Relaxed structures from a DFT study of these cases:
- MoF6 adsorbed on a full inhibitor layer of butylphosphonic acid (bound by BuPO3H2 → PC4H10O3* + ½ H2; 5.9 per nm²) on bare Mo(110)
- the reaction MoF6 → MoF4* + F* + F* at a full inhibitor layer of butylphosphonic acid (bound by BuPO3H2 → PC4H10O3* + ½ H2; 5.9 per nm²) on bare Mo(110)
- the reaction [C4H9O3P]H* + MoF6 → [C4H9O3P]MoF5* + HF at a full inhibitor layer of butylphosphonic acid (bound by BuPO3H2 → PC4H10O3* + ½ H2; 5.9 per nm²) on bare Mo(110)
- the reaction MoF6 → MoF5* + F* at a full inhibitor layer of butylphosphonic acid (bound by BuPO3H2 → PC4H10O3* + ½ H2; 5.9 per nm²) on bare Mo(110)
- MoF6 adsorbed on a full inhibitor layer of butylphosphonic acid (bound by BuPO3H2 → PC4H10O3* + ½ H2; 5.9 per nm²), less one molecule per cell, on bare Mo(110)
- the reaction [C4H9O3P]H* + MoF6 → [C4H9O3P]MoF5* + HF at a full inhibitor layer of butylphosphonic acid (bound by BuPO3H2 → PC4H10O3* + ½ H2; 5.9 per nm²), less one molecule per cell, on bare Mo(110)
- the reaction MoF6 → MoF4* + F* + F* at a full inhibitor layer of butylphosphonic acid (bound by BuPO3H2 → PC4H10O3* + ½ H2; 5.9 per nm²), less one molecule per cell, on bare Mo(110)

They can include metastable forms and reference structures, such as a clean host or a free molecule. Learned potentials proposed many of the starting structures, and made any amorphous part.

A slab (C36F6H90Mo89O27P9), relaxed in r2SCAN+rVV10 with the first 44 atoms held:
257
Lattice="12.9631 0 0 -6.1003 11.8623 0 0 0 32.5" pbc="T T F"
Mo 6.482 0 6
Mo 9.15 0.539 6
Mo 11.819 1.078 6
Mo 1.525 1.618 6
Mo 4.194 2.157 6
Mo 6.863 2.696 6
Mo 9.532 3.235 6
Mo -0.762 3.774 6
Mo 1.906 4.314 6
Mo 4.575 4.853 6
Mo 7.244 5.392 6
Mo -3.05 5.931 6
Mo -0.381 6.47 6
Mo 2.288 7.01 6
Mo 4.957 7.549 6
Mo 7.625 8.088 6
Mo -2.669 8.627 6
Mo 0 9.166 6
Mo 2.669 9.706 6
Mo 5.338 10.245 6
Mo -4.957 10.784 6
Mo -2.288 11.323 6
Mo 0 0 8.223
Mo 2.669 0.539 8.223
Mo 5.338 1.078 8.223
Mo 8.007 1.618 8.223
Mo 10.676 2.157 8.223
Mo 0.381 2.696 8.223
Mo 3.05 3.235 8.223
Mo 5.719 3.774 8.223
Mo 8.388 4.314 8.223
Mo -1.906 4.853 8.223
Mo 0.763 5.392 8.223
Mo 3.431 5.931 8.223
Mo 6.1 6.47 8.223
Mo 8.769 7.01 8.223
Mo -1.525 7.549 8.223
Mo 1.144 8.088 8.223
Mo 3.813 8.627 8.223
Mo 6.482 9.166 8.223
Mo -3.813 9.706 8.223
Mo -1.144 10.245 8.223
Mo 1.525 10.784 8.223
Mo 4.194 11.323 8.223
Mo 9.526 3.234 10.449
Mo 7.245 5.379 10.439
Mo -0.398 6.467 10.436
Mo 2.284 6.992 10.44
Mo 4.964 7.547 10.45
Mo 7.631 8.098 10.447
Mo -2.672 8.622 10.447
Mo 2.669 9.724 10.432
Mo 5.353 10.254 10.437
Mo -2.292 11.342 10.428
Mo 6.49 0.005 10.457
Mo 9.147 0.535 10.489
Mo 11.821 1.085 10.451
Mo 1.53 1.624 10.453
Mo 4.203 2.166 10.465
Mo 6.86 2.691 10.466
Mo -0.764 3.77 10.453
Mo 1.91 4.317 10.483
Mo 4.568 4.855 10.456
Mo -3.045 5.932 10.474
Mo -0.003 9.161 10.452
Mo -4.96 10.783 10.478
Mo 6.091 6.476 12.543
Mo 1.112 8.07 12.515
Mo 3.852 8.647 12.481
Mo -1.133 10.247 12.512
Mo 2.68 0.593 12.622
Mo 5.325 1.06 12.634
Mo 8.035 1.558 12.613
Mo 10.697 2.177 12.623
Mo 0.385 2.656 12.649
Mo 3.021 3.309 12.608
Mo 5.731 3.79 12.624
Mo 8.397 4.251 12.644
Mo -1.949 4.903 12.585
Mo 0.732 5.411 12.597
Mo 8.764 7.015 12.577
Mo -3.804 9.716 12.601
Mo 4.207 11.311 12.619
Mo -6.065 11.822 12.582
Mo 3.443 5.955 12.717
Mo -1.509 7.56 12.749
Mo 6.471 9.142 12.731
Mo 1.525 10.738 12.717
O 3.729 7.638 14.446
O -1.167 9.088 14.394
O 7.855 0.167 14.506
O 6.197 7.696 14.502
O 1.318 9.148 14.492
O 6.738 10.5 14.468
O 3.116 4.728 14.588
O -1.844 6.261 14.582
O 2.801 1.096 14.734
O 10.816 2.379 14.731
O 8.299 3.688 14.728
O 0.671 5.218 14.733
O 8.683 6.758 14.739
O 5.282 0.926 14.823
O 0.346 2.361 14.783
O 5.789 3.802 14.761
O -3.82 9.948 14.814
O 4.133 11.395 14.824
P 0.033 9.303 15.341
H 2.595 7.218 15.369
P 4.948 7.907 15.374
H 4.671 10.145 15.373
H -0.206 11.518 15.368
H 1.628 0.623 15.522
H 4.677 3.299 15.547
H -0.461 4.695 15.519
P 1.978 5.174 15.526
H 7.637 6.081 15.458
P -2.972 6.69 15.539
P -5.097 10.431 15.518
P 8.973 0.032 15.56
P 4.027 1.264 15.637
H 9.672 2.032 15.573
P -0.907 2.608 15.609
P 7.073 3.993 15.583
H -3.041 8.853 15.555
O 4.854 9.326 15.962
O -0.056 10.713 15.966
O -0.964 4.068 16.139
O 7.12 5.458 16.084
O 2.218 6.612 16.072
O -4.97 11.849 16.136
O 9.157 1.425 16.209
O 4.106 2.716 16.165
O -2.741 8.096 16.155
H 4.632 5.922 16.645
H -0.327 7.304 16.577
H 9.593 4.69 16.772
C 0.04 8.3 16.83
H 7.263 8.468 16.756
H 2.291 9.905 16.802
H 11.625 0.666 16.912
H 6.677 2.044 16.874
H 1.548 3.255 16.873
C 4.946 6.94 16.884
H -2.542 11.179 16.928
C 9.923 5.697 17.03
C 7.647 9.455 17.011
C 2.664 10.897 17.046
C 11.991 1.67 17.137
C 7.012 3.057 17.109
C 1.909 4.265 17.069
H 1.087 8.159 17.096
C 3.923 0.32 17.159
H 5.993 6.849 17.164
H -1.997 5.586 17.332
H -4.28 9.282 17.324
H 3.707 10.742 17.345
H 0.068 1.54 17.445
H 8.05 2.955 17.432
H 2.956 4.148 17.357
H 4.958 0.191 17.485
H -1.705 9.218 17.753
H 5.162 3.831 17.947
H 8.089 6.43 17.945
H 3.135 7.682 17.856
H 5.854 10.249 17.943
H 2.098 1.141 18.007
H 10.184 2.531 17.99
H 0.109 5.1 17.958
C -0.699 8.907 18.03
H 0.874 11.649 18.011
C 4.187 7.51 18.084
C 6.199 3.671 18.249
C 1.157 4.943 18.218
C 9.14 6.289 18.205
C 6.909 10.098 18.185
C 1.937 11.529 18.232
C 3.134 0.959 18.302
C 11.213 2.316 18.286
H 8.436 0.67 18.408
H 1.587 5.931 18.404
H -3.422 7.275 18.45
H 4.609 8.479 18.358
H -0.175 9.807 18.358
H -5.632 11.088 18.378
H 3.568 1.934 18.545
H -1.293 3.275 18.544
H 6.609 4.653 18.498
H -1.218 6.984 18.833
H 3.892 5.577 18.968
H 10.744 0.449 19.239
H 5.851 1.781 19.213
H 8.877 4.383 19.167
C -0.779 7.922 19.188
H 6.649 8.239 19.245
H 0.859 3.101 19.291
C 4.303 6.55 19.261
H 1.756 9.674 19.34
H -3.378 10.952 19.276
C 9.244 5.383 19.427
C 7.039 9.244 19.442
C 3.162 0.06 19.533
C 11.205 1.406 19.508
C 6.236 2.772 19.48
C 1.246 4.107 19.491
H 5.364 6.367 19.471
H 0.229 7.673 19.532
C 2.117 10.697 19.5
H -2.662 5.252 19.687
H 8.102 9.106 19.672
H 3.188 10.601 19.711
H 12.24 1.169 19.783
H 7.28 2.613 19.773
H 2.302 3.97 19.755
H -1.895 11.713 19.799
H -2.606 8.718 20.037
H 2.545 7.244 20.309
H 9.449 2.26 20.446
H 4.404 3.491 20.394
H -0.554 4.878 20.427
H 7.425 6.053 20.401
C -1.589 8.466 20.353
H 5.268 10.007 20.436
H 1.39 0.866 20.488
C 3.6 7.051 20.506
H 0.332 11.36 20.537
C 8.485 5.917 20.632
C 6.33 9.851 20.643
C 2.437 0.662 20.726
C 10.484 2.016 20.7
C 5.453 3.331 20.658
C 0.504 4.732 20.663
C 1.412 11.31 20.7
H -1.133 9.369 20.763
H 7.866 0.465 20.883
H 0.916 5.709 20.921
H 8.88 6.884 20.95
H 4.032 7.989 20.863
H 6.761 10.821 20.903
H 2.894 1.606 21.03
H 10.97 2.939 21.023
H 5.857 4.291 20.984
H -1.651 7.743 21.167
H 3.653 6.332 21.324
H 10.465 1.331 21.549
H 5.482 2.651 21.511
H 8.556 5.235 21.481
H 6.403 9.208 21.521
H 0.564 4.109 21.556
H 1.581 10.724 21.602
H -3.639 11.852 21.585
F 1.054 8.273 21.655
F -0.527 6.814 23.154
F 2.07 6.581 23.381
Mo 0.871 8 23.511
F -0.339 9.414 23.535
F 2.284 9.183 23.761
F 0.687 7.749 25.328

A slab (C36F6H90Mo89O27P9), relaxed in r2SCAN+rVV10 with the first 44 atoms held:
257
Lattice="12.9631 0 0 -6.1003 11.8623 0 0 0 32.5" pbc="T T F"
Mo 6.482 0 6
Mo 9.15 0.539 6
Mo 11.819 1.078 6
Mo 1.525 1.618 6
Mo 4.194 2.157 6
Mo 6.863 2.696 6
Mo 9.532 3.235 6
Mo -0.762 3.774 6
Mo 1.906 4.314 6
Mo 4.575 4.853 6
Mo 7.244 5.392 6
Mo -3.05 5.931 6
Mo -0.381 6.47 6
Mo 2.288 7.01 6
Mo 4.957 7.549 6
Mo 7.625 8.088 6
Mo -2.669 8.627 6
Mo 0 9.166 6
Mo 2.669 9.706 6
Mo 5.338 10.245 6
Mo -4.957 10.784 6
Mo -2.288 11.323 6
Mo 0 0 8.223
Mo 2.669 0.539 8.223
Mo 5.338 1.078 8.223
Mo 8.007 1.618 8.223
Mo 10.676 2.157 8.223
Mo 0.381 2.696 8.223
Mo 3.05 3.235 8.223
Mo 5.719 3.774 8.223
Mo 8.388 4.314 8.223
Mo -1.906 4.853 8.223
Mo 0.763 5.392 8.223
Mo 3.431 5.931 8.223
Mo 6.1 6.47 8.223
Mo 8.769 7.01 8.223
Mo -1.525 7.549 8.223
Mo 1.144 8.088 8.223
Mo 3.813 8.627 8.223
Mo 6.482 9.166 8.223
Mo -3.813 9.706 8.223
Mo -1.144 10.245 8.223
Mo 1.525 10.784 8.223
Mo 4.194 11.323 8.223
Mo 6.491 0.004 10.444
Mo 11.817 1.085 10.438
Mo 9.529 3.236 10.447
Mo 7.245 5.382 10.445
Mo -0.396 6.468 10.438
Mo 2.284 6.985 10.446
Mo 7.625 8.097 10.446
Mo -2.673 8.62 10.442
Mo 2.67 9.718 10.433
Mo 5.344 10.25 10.435
Mo -2.291 11.343 10.42
Mo 9.143 0.534 10.478
Mo 1.536 1.63 10.463
Mo 4.207 2.169 10.478
Mo 6.861 2.697 10.46
Mo -0.762 3.772 10.457
Mo 1.909 4.312 10.494
Mo 4.561 4.849 10.481
Mo -3.044 5.934 10.478
Mo 4.965 7.546 10.454
Mo 0 9.16 10.451
Mo -4.965 10.777 10.461
Mo 1.115 8.067 12.519
Mo 3.849 8.639 12.495
Mo -1.133 10.252 12.495
Mo 2.651 0.581 12.584
Mo 5.353 1.059 12.614
Mo 8.029 1.558 12.588
Mo 10.681 2.183 12.613
Mo 0.357 2.66 12.639
Mo 5.756 3.792 12.646
Mo -1.944 4.918 12.587
Mo 0.73 5.396 12.606
Mo 6.092 6.491 12.558
Mo 8.762 7.032 12.582
Mo -3.81 9.721 12.58
Mo 4.191 11.322 12.608
Mo -6.07 11.831 12.552
Mo 3.044 3.25 12.706
Mo 8.396 4.255 12.653
Mo 3.447 5.929 12.702
Mo -1.498 7.566 12.749
Mo 6.466 9.155 12.73
Mo 1.528 10.731 12.717
O -1.165 9.12 14.381
O 6.741 10.577 14.441
O 7.836 0.198 14.476
O 2.853 1.554 14.542
O 3.733 7.719 14.507
O 6.2 7.75 14.525
O 1.313 9.193 14.485
O 3.142 4.74 14.586
O -1.825 6.328 14.605
O 10.751 2.443 14.719
O 0.687 5.199 14.742
O 8.707 6.852 14.744
O 5.246 0.933 14.791
O 0.27 2.299 14.828
O 5.859 3.887 14.781
O 8.367 3.866 14.775
O -3.787 10.093 14.767
O 4.125 11.484 14.816
P 0.027 9.349 15.334
H 0.973 0.952 15.398
H 2.656 7.211 15.391
P 4.966 7.993 15.412
H 4.706 10.227 15.372
H -0.271 11.566 15.372
P 8.949 0.094 15.537
H -0.441 4.697 15.522
P 2.001 5.169 15.531
H 7.632 6.227 15.476
P -2.953 6.783 15.548
H -3.007 8.946 15.53
P -5.066 10.589 15.458
P 3.997 1.407 15.561
H 9.531 2.135 15.57
P -0.996 2.63 15.626
H 4.791 3.379 15.606
P 7.127 4.137 15.618
O 1.133 0.174 16.01
O 4.913 9.429 15.971
O -0.074 10.754 15.962
O -0.982 4.093 16.138
O 7.114 5.61 16.103
O 2.24 6.602 16.081
O -2.731 8.203 16.146
O 9.066 1.496 16.196
O 4.248 2.777 16.231
H -0.314 7.336 16.56
H 4.642 6.043 16.741
H 7.379 8.646 16.723
H 2.29 9.957 16.749
H -2.664 11.247 16.747
H 1.543 3.235 16.839
H 9.619 4.812 16.835
C 0.058 8.33 16.814
H 11.51 0.692 16.932
H 6.723 2.215 16.943
C 3.792 0.377 17.022
C 4.95 7.068 16.953
H 1.112 8.183 17.048
C 7.735 9.647 16.978
C 2.664 10.945 17.008
C 1.92 4.237 17.052
C 9.962 5.822 17.062
C 11.886 1.693 17.154
C 7.047 3.234 17.162
H 4.833 0.235 17.333
H 2.961 4.1 17.347
H -1.95 5.707 17.339
H 5.994 6.993 17.257
H -4.189 9.499 17.289
H 3.711 10.781 17.283
H -0.032 1.555 17.445
H 8.071 3.153 17.531
H 5.201 4.185 17.786
H 3.111 7.837 17.838
H -1.676 9.173 17.827
H 0.135 5.114 17.946
H 5.927 10.406 17.913
H 1.982 1.1 17.98
H 8.151 6.568 18.001
C -0.64 8.922 18.046
H 10.1 2.502 18.103
C 4.156 7.682 18.11
H 0.905 11.691 18.055
C 3.041 0.975 18.209
C 6.152 3.885 18.224
C 1.176 4.912 18.208
C 9.21 6.446 18.239
C 6.981 10.257 18.157
C 1.973 11.538 18.233
C 11.153 2.332 18.337
H 4.567 8.667 18.342
H -0.15 9.856 18.324
H 8.499 0.658 18.449
H 3.436 1.969 18.426
H 1.643 5.878 18.416
H -3.357 7.446 18.436
H -5.567 11.243 18.379
H -1.372 3.311 18.548
H 6.628 4.801 18.585
H -1.064 7.011 18.933
H 5.577 1.968 19.005
H 3.798 5.817 19.145
C -0.59 7.955 19.221
H 6.692 8.379 19.171
H 1.762 9.63 19.206
H -3.321 10.967 19.246
H 0.725 3.093 19.268
H 9.003 4.574 19.281
C 3.197 0.099 19.448
H 10.716 0.51 19.394
C 5.891 2.944 19.397
C 4.228 6.802 19.356
H 0.452 7.701 19.445
C 7.11 9.367 19.39
C 2.19 10.613 19.428
C 1.242 4.041 19.458
C 9.354 5.59 19.493
H 3.267 10.437 19.54
C 11.275 1.437 19.567
H 5.278 6.613 19.611
H 8.173 9.196 19.596
H -1.835 11.802 19.642
H 12.323 1.133 19.676
H 2.285 3.781 19.657
H -2.544 5.491 19.739
H 7.957 2.387 19.752
H 5.054 3.329 19.982
C 7.095 2.77 20.305
H 2.465 7.602 20.332
H -2.305 8.771 20.264
H 5.387 10.169 20.435
H 1.48 0.899 20.506
H -0.383 5.007 20.533
H 7.526 6.209 20.493
C 3.523 7.43 20.548
C -1.262 8.511 20.466
C 6.442 9.953 20.623
H 0.574 11.419 20.636
C 2.544 0.713 20.677
C 0.663 4.723 20.687
C 8.601 6.157 20.687
C 1.629 11.148 20.734
H 9.77 2.412 20.8
H 7.371 3.721 20.761
H 3.964 8.396 20.802
H -0.762 9.417 20.813
H 3.009 1.668 20.93
C 10.814 2.101 20.856
H 1.226 5.627 20.927
H 8.945 7.166 20.926
H 6.919 10.888 20.923
H 8.265 0.18 21.053
H 6.877 2.076 21.115
H 11.413 2.987 21.07
H -1.249 7.789 21.283
F 3.646 4.331 21.374
H 3.583 6.791 21.428
H 2.636 0.065 21.549
H 6.494 9.265 21.468
H 1.712 10.406 21.531
H 0.717 4.072 21.561
H 8.735 5.541 21.577
H 10.913 1.422 21.705
F 4.905 2.347 22.547
F 5.875 4.804 22.609
Mo 4.265 4.007 23.13
F 2.627 3.214 23.511
F 3.594 5.667 23.634
F 4.915 3.693 24.828

A slab (C36F6H90Mo89O27P9, net moment 0.7 μB), relaxed in r2SCAN+rVV10 with the first 44 atoms held:
257
Lattice="12.9631 0 0 -6.1003 11.8623 0 0 0 32.5" pbc="T T F"
Mo 6.482 0 6
Mo 9.15 0.539 6
Mo 11.819 1.078 6
Mo 1.525 1.618 6
Mo 4.194 2.157 6
Mo 6.863 2.696 6
Mo 9.532 3.235 6
Mo -0.762 3.774 6
Mo 1.906 4.314 6
Mo 4.575 4.853 6
Mo 7.244 5.392 6
Mo -3.05 5.931 6
Mo -0.381 6.47 6
Mo 2.288 7.01 6
Mo 4.957 7.549 6
Mo 7.625 8.088 6
Mo -2.669 8.627 6
Mo 0 9.166 6
Mo 2.669 9.706 6
Mo 5.338 10.245 6
Mo -4.957 10.784 6
Mo -2.288 11.323 6
Mo 0 0 8.223
Mo 2.669 0.539 8.223
Mo 5.338 1.078 8.223
Mo 8.007 1.618 8.223
Mo 10.676 2.157 8.223
Mo 0.381 2.696 8.223
Mo 3.05 3.235 8.223
Mo 5.719 3.774 8.223
Mo 8.388 4.314 8.223
Mo -1.906 4.853 8.223
Mo 0.763 5.392 8.223
Mo 3.431 5.931 8.223
Mo 6.1 6.47 8.223
Mo 8.769 7.01 8.223
Mo -1.525 7.549 8.223
Mo 1.144 8.088 8.223
Mo 3.813 8.627 8.223
Mo 6.482 9.166 8.223
Mo -3.813 9.706 8.223
Mo -1.144 10.245 8.223
Mo 1.525 10.784 8.223
Mo 4.194 11.323 8.223
Mo 9.525 3.233 10.449
Mo 7.245 5.378 10.44
Mo -0.398 6.466 10.436
Mo 2.284 6.991 10.44
Mo 4.964 7.546 10.45
Mo 7.63 8.098 10.447
Mo -2.672 8.621 10.447
Mo 2.669 9.724 10.432
Mo 5.353 10.253 10.436
Mo -2.292 11.342 10.427
Mo 6.49 0.004 10.457
Mo 9.147 0.535 10.489
Mo 11.821 1.084 10.452
Mo 1.53 1.624 10.451
Mo 4.202 2.165 10.465
Mo 6.859 2.69 10.466
Mo -0.764 3.769 10.453
Mo 1.909 4.316 10.483
Mo 4.567 4.854 10.456
Mo -3.045 5.931 10.474
Mo -0.003 9.161 10.452
Mo -4.96 10.783 10.478
Mo 6.09 6.474 12.543
Mo 1.112 8.068 12.514
Mo 3.852 8.646 12.481
Mo -1.133 10.246 12.512
Mo 2.681 0.592 12.622
Mo 5.324 1.058 12.635
Mo 8.034 1.556 12.614
Mo 10.696 2.177 12.623
Mo 0.384 2.656 12.65
Mo 3.02 3.307 12.609
Mo 5.73 3.789 12.623
Mo 8.396 4.25 12.644
Mo -1.95 4.902 12.586
Mo 0.731 5.41 12.598
Mo 8.764 7.015 12.576
Mo -3.804 9.716 12.601
Mo 4.206 11.31 12.62
Mo -6.064 11.822 12.581
Mo 3.443 5.954 12.718
Mo -1.51 7.559 12.749
Mo 6.47 9.14 12.731
Mo 1.525 10.737 12.719
O 3.728 7.636 14.444
O -1.166 9.086 14.391
O 7.854 0.167 14.505
O 6.195 7.694 14.5
O 1.318 9.149 14.487
O 6.737 10.498 14.463
O 3.114 4.725 14.586
O -1.847 6.256 14.579
O 2.8 1.095 14.731
O 10.816 2.376 14.729
O 8.295 3.684 14.726
O 0.67 5.216 14.731
O 8.681 6.754 14.735
O 5.28 0.925 14.822
O 0.344 2.361 14.781
O 5.786 3.796 14.758
O -3.821 9.946 14.808
O 4.13 11.394 14.822
P 0.034 9.302 15.339
H 2.593 7.215 15.368
P 4.947 7.905 15.375
H 4.67 10.143 15.371
H -0.206 11.517 15.366
H 1.627 0.621 15.519
H 4.675 3.296 15.546
H -0.464 4.692 15.519
P 1.977 5.17 15.527
H 7.632 6.079 15.453
P -2.975 6.684 15.538
P -5.098 10.429 15.515
P 8.971 0.03 15.561
P 4.026 1.262 15.638
H 9.67 2.03 15.573
P -0.908 2.606 15.609
P 7.07 3.99 15.582
H -3.04 8.847 15.551
O 4.854 9.325 15.96
O -0.057 10.712 15.964
O -0.966 4.066 16.138
O 7.114 5.456 16.078
O 2.219 6.609 16.072
O -4.972 11.847 16.13
O 9.155 1.424 16.208
O 4.104 2.713 16.164
O -2.742 8.09 16.151
H 4.631 5.921 16.649
H -0.327 7.301 16.57
H 9.589 4.684 16.769
C 0.04 8.297 16.825
H 7.264 8.465 16.751
H 2.291 9.902 16.802
H 11.626 0.662 16.911
H 6.677 2.043 16.876
H 1.547 3.252 16.875
C 4.944 6.94 16.886
H -2.546 11.177 16.927
C 9.917 5.691 17.028
C 7.648 9.452 17.005
C 2.663 10.895 17.047
C 11.991 1.667 17.136
C 7.01 3.057 17.11
C 1.907 4.262 17.069
H 1.086 8.156 17.094
C 3.92 0.316 17.158
H 5.992 6.85 17.167
H -2.004 5.58 17.331
H -4.279 9.279 17.317
H 3.707 10.741 17.344
H 0.068 1.538 17.443
H 8.048 2.956 17.432
H 2.953 4.147 17.358
H 4.955 0.186 17.485
H -1.703 9.228 17.74
H 5.159 3.831 17.948
H 8.081 6.42 17.942
H 3.133 7.685 17.859
H 5.857 10.243 17.946
H 2.096 1.139 18.008
H 10.184 2.527 17.991
H 0.106 5.098 17.959
C -0.703 8.905 18.023
H 0.873 11.644 18.016
C 4.185 7.512 18.086
C 6.196 3.671 18.249
C 1.155 4.942 18.218
C 9.132 6.283 18.202
C 6.913 10.093 18.182
C 1.937 11.525 18.234
C 3.132 0.957 18.302
C 11.213 2.311 18.287
H 8.434 0.666 18.411
H 1.584 5.929 18.404
H -3.433 7.27 18.445
H 4.609 8.482 18.359
H -0.173 9.798 18.359
H -5.628 11.083 18.375
H 3.567 1.932 18.544
H -1.292 3.269 18.546
H 6.605 4.654 18.498
H -1.241 6.981 18.811
H 3.89 5.58 18.973
H 10.745 0.44 19.234
H 5.853 1.779 19.214
H 8.876 4.378 19.168
C -0.801 7.916 19.174
H 6.658 8.234 19.243
H 0.86 3.099 19.292
C 4.302 6.553 19.265
H 1.762 9.668 19.343
H -3.378 10.95 19.277
C 9.24 5.379 19.426
C 7.053 9.238 19.437
C 3.162 0.059 19.533
C 11.205 1.397 19.506
C 6.234 2.772 19.48
C 1.245 4.107 19.492
H 5.363 6.37 19.473
H 0.201 7.661 19.53
C 2.12 10.692 19.502
H -2.666 5.253 19.686
H 8.118 9.097 19.654
H 3.192 10.598 19.712
H 12.24 1.161 19.782
H 7.279 2.616 19.774
H 2.301 3.973 19.756
H -1.896 11.712 19.799
H -2.634 8.715 20.005
H 2.545 7.248 20.32
C -1.62 8.462 20.331
H 9.448 2.249 20.445
H 4.4 3.486 20.393
H -0.559 4.873 20.427
H 7.419 6.047 20.399
H 1.391 0.866 20.49
C 3.601 7.056 20.511
H 5.294 9.992 20.46
H 0.334 11.342 20.545
C 8.479 5.913 20.63
C 6.361 9.844 20.647
C 2.438 0.661 20.727
C 10.483 2.004 20.699
C 5.45 3.329 20.658
C 0.5 4.733 20.662
H -1.166 9.364 20.743
C 1.415 11.301 20.704
H 7.862 0.459 20.885
H 0.907 5.711 20.919
H 8.873 6.88 20.947
H 4.034 7.993 20.867
H 6.79 10.817 20.896
H 2.895 1.605 21.03
H 10.969 2.926 21.027
H 5.851 4.291 20.984
H -1.689 7.741 21.146
H 3.657 6.337 21.33
H 10.462 1.317 21.546
H 5.48 2.65 21.511
H 8.553 5.233 21.479
H 6.457 9.204 21.524
H 0.562 4.112 21.557
F 1.018 8.283 21.605
H 1.592 10.717 21.606
H -3.638 11.851 21.586
F -0.597 6.788 23.061
F 2.033 6.615 23.357
F -0.452 9.38 23.405
Mo 0.79 7.998 23.46
F 2.142 9.263 23.754
F 0.618 7.68 25.265
